First-principles data

Crystal & Symmetry & Case & Method & WF [eV] \\
\hline
Cu$_{5}$ScY$_{4}$ & P4/mmm & (110) face, 4.8 Å thick film & HSE06 & 3.30 \\